Y5S6 in C2/m, (010) surface, 5.8 Å film
functional: DFT (r2SCAN)
avg. NN distance rNN: 2.704 Å
slab thickness between the outermost nuclei: 4.128 Å
smallest interatomic separation: 2.648 Å

Pb6Se5Te in P-3m1, (10-10)-oriented surface, 3.8 Å slab
functional: DFT (r2SCAN)
avg. NN distance rNN: 2.769 Å
slab thickness between the outermost nuclei: 3.777 Å
smallest interatomic separation: 2.657 Å

Pd7CuAs2 in I4/mmm, (100) surface, 5.9 Å film
functional: DFT (r2SCAN)
avg. NN distance rNN: 2.496 Å
slab thickness between the outermost nuclei: 4.037 Å
smallest interatomic separation: 2.432 Å

Sm2SbO2 in I4/mmm, (101)-oriented surface, 3.7 Å slab
functional: DFT (PBEsol)
avg. NN distance rNN: 2.383 Å
slab thickness between the outermost nuclei: 2.041 Å
smallest interatomic separation: 2.183 Å

Mn2TiSe4 in Cm, (010) surface, 8.7 Å film
functional: DFT (r2SCAN)
avg. NN distance rNN: 2.501 Å
slab thickness between the outermost nuclei: 8.759 Å
smallest interatomic separation: 2.395 Å

Ru2ZrSi2 in I4/mmm, (100)-oriented surface, 4.1 Å slab
functional: DFT (r2SCAN)
avg. NN distance rNN: 2.434 Å
slab thickness between the outermost nuclei: 2.463 Å
smallest interatomic separation: 2.350 Å

Ni3Rh, (100)-oriented film, ~8 Å slab cut parallel to {0001} of the hexagonal parent structure, with Co occupying the outermost Ni sites
functional: DFT (PBEsol)
avg. NN distance rNN: 2.464 Å
vertical distance between the top and bottom atoms: 6.151 Å
shortest interatomic distance between a substituted site and the remainder of the film: 2.452 Å

anti-NiAs-type rhodium monoboride, (10-10)-oriented surface, 8.7 Å slab
functional: DFT (r2SCAN)
avg. NN distance rNN: 2.086 Å
slab thickness between the outermost nuclei: 7.583 Å
smallest interatomic separation: 1.959 Å